Simulation summary

reaction TiCl₂(OH)₂(g) + e⁻ → TiCl₂(OH)(g) + OH⁻(g) | B2GP-PLYP-D3(BJ)//ωB97X-D3(BJ) (remark: not checked against measurements) | 0 K thermochemical limit for the reaction 2.73 eV